r²SCAN predicts that a beryllium dopant on an aluminum site in titanium aluminum nitride (Ti₂AlN) in No. 194 has a Bader charge on Be of -0.49 e, a magnetic moment on the Be atom of 0 μB, a relaxation volume ΔV_rel of -3.0 Å^3, a minimum Be-Ti distance of 2.80 Å and a minimum Be-Al distance of 2.93 Å. HSE06 on r2SCAN geometries predicts that a Ga atom (bonded to 5 O at 1.84 to 2.19 Å) in amorphous indium-gallium oxide (1:2 In:Ga) (pristine, quenched model 7) (remark: such values missed their lab check; a learned potential made the glass) has a ⁷¹Ga quadrupolar coupling constant C_Q of 37.2 MHz. rev-vdW-DF2 gives CH3C(CH3)C(CH3)CH3 adsorbed on Al/Ru-terminated RuAl(110) a change in zero-point energy upon adsorption of -0.01 eV, a net Bader charge of the adsorbate of -0.26 e, a ΔΦ (after minus before adsorption) at one adsorbate per 1.01 nm² of -0.77 eV and a highest harmonic vibrational frequency of the adsorbate of 3044 cm⁻¹. HSE06 on r2SCAN geometries predicts that a Ga atom (bonded to 5 O; to 6 O without the defect; 3.48 Å from the defect) at an O vacancy (charge +2; the missing O was bonded to 3 Ga; nearest metals Ga at 2.0 Å, Ga at 2.1 Å, Ga at 2.7 Å, Ga at 2.7 Å and Zn at 3.2 Å) in amorphous gallium-zinc oxide (5:1 Ga:Zn) (remark: such values missed their lab check; a learned potential made the glass; the sign means little, as η is near 1) has a ⁷¹Ga quadrupolar coupling constant C_Q of 18.5 MHz. HSE06 on r2SCAN geometries gives an O atom (bonded to 2 In and 2 Zn at 2.01 to 2.11 Å) in amorphous indium-zinc oxide (5:1 In:Zn) (pristine, quenched model 6) (remark: such values missed their lab check; a learned potential made the glass) a NQCC C_Q for ¹⁷O of -3.12 MHz. harmonic transition-state theory on RPBE//rev-vdW-DF2 predicts that the dissociation of adsorbed SiH₂I₂ into adsorbed SiH₂I and adsorbed I on the Si-terminated (011) surface of MnP-type RhSi (b < a < c setting) precovered with 8.8 Cl per nm² (cell cross-section 1.58 nm^2) (remark: a lower path may have been missed) has a lg(k_rev/s⁻¹) at 300 °C, site-normalised, unit coverages of 1.3. DD-r2SCAN gives a complex of substitutional beryllium and substitutional oxygen in diamond (C) (N↑ − N↓ equivalent to 1 μB at q = +1 and 0 μB at q = 0) (remark: such values missed their lab check) an E_em^vert (e⁻ capture, initial q = +1) of 4.70 eV, a vertical optical ionization energy, electron to the conduction band, initial charge state 0 of 5.36 eV, a photon energy of vertical emission on hole capture at charge 0, if radiative of 0.23 eV and a vertical optical ionization energy, hole to the valence band, initial charge state +1 of 0.89 eV. rev-vdW-DF2 gives Rh in place of one Mo atom 2.5 Å below the Mo(111) surface a height of the rhodium atom over the uppermost atoms of the pristine surface of -2.53 Å, an off-center displacement of Rh of 0.08 Å, a minimum Rh–Mo interatomic distance of 2.59 Å, a Rh Bader charge of -0.79 e and a Δr_max (host atoms) of 0.06 Å. HSE06-D3(BJ) on r2SCAN+rVV10 geometries gives a WS₂/α-In₂Se₃ heterostructure (monolayer on polar monolayer) (polar layer strained to fit √7×√7 on 2×2 cells rotated by 19°, upon reversing its dipole from pointing away from WS₂ to pointing toward it) (remark: not checked against measurements) an area-normalised change in total energy of 1.38 meV/Å^2 and a change in the electrostatic potential jump across the slab (upper minus lower vacuum) of 2.493 V. RPBE//rev-vdW-DF2 gives Mo(N(CH3)2) adsorbed on Si-terminated Mo3Si(110) precovered with 14.8 Si per nm² (1.35 nm² cell) (remark: the same calculation in rev-vdW-DF2 missed its lab check on clean surfaces; the layer has a lower arrangement that the search missed) an E_f (vs. Mo(s), CH₄(g), NH₃(g), H₂(g)) of 1.83 eV and a ΔΔE_ads vs. clean surface (positive = weaker binding) of -0.90 eV. LDA predicts that zb-AlN:In,La with In on 16.7% and La on 16.7% of cation sites (zero pressure, one Al₃₂In₈La₈N₄₈ SQS) (remark: not checked against measurements) has a lattice constant a of 4.619 Å. DD-r2SCAN predicts that a complex of an aluminum dopant on a germanium site and an aluminum dopant on a germanium site in rutile GeO₂ (lowest-energy structure taken separately for each charge) (remark: not checked against measurements) has an ε(0/−1) − E_v of 0.89 eV, a rate of change with pressure of E_T − E_V for the (0/-1) level of -6 meV/GPa and a pressure derivative of the (0/-1) level depth below the conduction-band minimum of 59 meV/GPa. r²SCAN predicts that an O atom (bonded to 3 In and 1 Ga; to 3 In without the defect; 3.70 Å from the defect) at interstitial H (charge -1; as a hydroxyl; nearest metals Zn at 2.5 Å, Zn at 2.5 Å, In at 2.7 Å, Ga at 2.7 Å and Zn at 3.2 Å) in amorphous In-Ga-Zn-O (In:Ga:Zn = 2:1:3) (remark: not checked against measurements; a learned potential made the glass; it may ionize in a larger cell; metals trap two of the electrons, and in HSE06 such forms are almost never as stable as charge +1; without the cell's charged background, about 0.2 eV higher per unit of positive charge; with the core hole its sign may differ) has an O 1s binding energy shift without final-state effects, relative to the O average in the defect-free film of -0.16 eV and an initial-state O 1s core-level shift (CLS) from the same atom's binding energy in the pristine structure of -0.12 eV. r2SCAN+rVV10//rev-vdW-DF2 gives Al(N(CH3)2)Br2 adsorbed on Al-terminated D023-ZrAl3(110) (remark: the same calculation in rev-vdW-DF2 missed its lab check) an energy of adsorption (negative = exothermic) of -2.90 eV and a ΔE_f (vs. Al(s), HBr(g), CH₄(g), NH₃(g), H₂(g)) of -3.28 eV. r²SCAN gives an In atom (bonded to 6 O; to 5 O without the defect; 3.80 Å from the defect) at an O vacancy (charge +2; the missing O was bonded to 1 In, 1 Ga and 1 Zn; nearest metals Zn at 1.7 Å, Ga at 1.9 Å, In at 2.3 Å, Ga at 3.5 Å and Ga at 3.8 Å) in amorphous In-Ga-Zn oxide (In:Ga:Zn = 2:3:1) (remark: such values missed their lab check, which had only other elements; a learned potential made the glass) a quadrupole coupling constant C_Q of ¹¹⁵In of -147 MHz and an electric field gradient asymmetry parameter of 0.51. rev-vdW-DF2 gives the reaction Ni(CH2CHCH)(Cp)* → Ni(Cp)* + CH2CHCH* on Al-terminated Ni2Al3(10-11) (remark: this method puts whole depositions too far uphill) an energy change of the surface reaction, each species adsorbed on its own of -1.03 eV. r²SCAN gives a rhodium dopant on a titanium site in rutile TiO₂ (total magnetization 2 μB (charge +1) and 1 μB (charge 0), defect in a metastable atomic configuration at charges +1 and 0) (remark: depends on the cell's size; such barriers missed their lab check, and real ones can be far lower) a classical thermal barrier for electron capture from the 1D configuration-coordinate model, starting charge state +1 of 0.66 eV and a Marcus activation energy for electron capture by the defect in charge state +1 of 0.68 eV. r²SCAN predicts that Ru₂Al₃ intermetallic in No. 139 (Os₂Al₃-type, (001)[010] shear, other stress components relaxed) has a minimum acoustic wave modulus ρv_min² (17.5% shear strain) of 29.0 GPa. r2SCAN+rVV10 gives the etch step (*O)2SiF2 + HF(g) + NH3(g) → (*O)SiF3 + *OH + NH3(g) (HF breaking the Si-O back bond, with NH3 as the proton's relay; once the site has reacted with 1 HF) on α-cristobalite SiO2(101) with 4.9 F per nm² (1.63 nm² cell) (remark: this method missed its lab check on barriers; a barrierless path may exist; a higher saddle may lie on the way; the saddle covers only a later part of the step) a barrier height above the first point on the reaction path of 0.14 eV, a saddle-point energy relative to the separated-reactant asymptote of -1.20 eV and a max(E_later − E_earlier) over all pairs of states on the reaction pathway, desorption included of 0.94 eV. binary-encounter-Bethe (BEB) theory on G0W0 levels//ωB97X-D3(BJ) gives gaseous WI5 (name: tungsten pentaiodide) (remark: not checked against measurements) a peak electron-impact total ionization cross section (TICS) of 34.6 Å² and an electron energy at the peak of the ionisation cross section of 52 eV. r²SCAN predicts that an O atom (bonded to 2 Ga and 2 Zn; 3.06 Å from the defect) at an O vacancy holding two H (charge 0; as two H on metals; the missing O was bonded to 2 Ga and 1 Zn; nearest metals Ga at 1.8 Å, Zn at 2.0 Å, Zn at 3.0 Å, Zn at 3.1 Å and Ga at 3.2 Å) in amorphous gallium-zinc oxide (1:1 Ga:Zn) (remark: such values missed their lab check; a learned potential made the glass; includes a lasting rearrangement of the glass) has a NQCC C_Q for ¹⁷O of 2.63 MHz and an electric field gradient asymmetry parameter of 0.71. HSE06 gives vanadium (V, which isn't a vacancy) on Si's site next to a vacancy of Si in 4H-SiC in P63mc (in its lowest form at each charge) (remark: the spin is unsure; not checked against measurements) a relaxation volume ΔV_rel of the -2 charge state, Fermi energy at the valence band edge of 4.6 Å^3, a ΔV_rel (q = -2, E_F = E_C) of 3.9 Å^3, a formation energy shift per percent of tensile biaxial (001) strain, q = -2, at E_F = E_V of -139 meV/%, a lowest slope of formation energy vs. tensile strain among defect orientations, uniaxial stress along [100], charge -2, Fermi level at the valence band maximum of -76 meV/% and a maximum strain derivative of the defect formation energy over orientations, uniaxial tension along [100], charge state -2, Fermi level at the VBM of -30 meV/%. r²SCAN gives a free-standing 1.09 nm diameter [0001] nanowire of Cu2Al3 in P-3m1 (32 atoms per repeat, as Al19Cu13, 300 K, current along the wire, by projection on atomic spheres) a ballistic conductance projected onto the under-coordinated atoms, normalised to the total of 71.0 %. PBEsol on rescaled r2SCAN geometries gives the Al-Cl pair (Al on Ru's site and Cl off-centre on a vacant Ru site) in Ru in P63/mmc (96-site supercell, 3.08 Å apart, on lattice sites 2.65 Å apart, sharing no host neighbours, Cl beside 3 Ru) (remark: the same calculation in r2SCAN missed its lab check on indium's pairs in Cu and Ag; may include binding to the vacancy beside Cl; the interaction reaches far, so further shells and periodic images may matter) a binding energy of the complex (positive if association is favoured) of 0.273 eV.